{"compound": "tetragonal Co1 Pd4 Pt4", "space_group": "I4/mmm", "method": "r²SCAN with spin–orbit coupling", "m_orb(Pd) for M ∥ c [μ_B]": 0.011, "m_orb(Pt) for M ∥ c [μ_B]": 0.113, "orbital magnetic moment of cobalt with spins along [110] [μ_B]": 0.031, "orbital magnetic moment of palladium with spins along [110] [μ_B]": 0.013, "orbital magnetic moment of platinum with spins along [110] [μ_B]": 0.125}